Formula  Space group  Method  V/N [Å^3/atom]
HfWSi$_{2}$  P4/mmm  PET-OMAD-S (machine-learned potential)  15.6
K2PtH6  Fm-3m  DFT-PBEsol  14.4